| compound | system | method | remark | segregation energy from a substitutional site in bulk Ru (negative if bound) [eV] |
|---|---|---|---|---|
| Sn at a Σ = 13 (31-40)[0001] symmetric tilt GB in hexagonal close-packed Ru | substituting on the most open Ru site, one solute atom per 0.83 nm² | r²SCAN | this method missed its lab check | -1.17 |